amorphous SiO2 with 4.1×10¹⁴ OH/cm², reaction OH* + benzotriazole → C6H4N3* + H2O, surface cell area 1.45 nm², p = 10 Pa
functional: transition-state theory on rev-vdW-DF2//r2SCAN+rVV10
remark: this method missed its lab check on sticking probabilities; one patch of a glass that a learned potential made; the slab has a lower form
activation energy of the reaction from the adsorbed state, from the local Arrhenius slope at 250 °C: 1.22 eV
log10 of the forward rate constant from the adsorbed state (s⁻¹) at 250 °C: 0.9
log10 of the reverse rate constant in s⁻¹ at 250 °C: 8.9
decadic logarithm of the reaction probability per incident molecule at 250 °C: -5.4